Simulation summary

(3-aminopropyl)triethoxysilane adsorbed on amorphous SiO2 with 4.1 F per nm², coverage 0.69 per nm², intact | RPBE-D3//r2SCAN+rVV10 (remark: not checked against measurements; one small patch, and a learned potential made the glass; the surface is metastable, as it has a lower form) | electronic adsorption energy ΔE_ads, exothermic negative: -1.03 eV